Simulation summary

Q: What does HSE06 give for Hg4S2SeTe [#12]?
A: The calculated band gap is 0.0 eV.

Task: estimate the N12-SX result for LaK2RbBr6 [#146] (under biaxial strain of +1% in the (0001) plane, other dimensions fixed).
Answer: calculated band gap 5.8 eV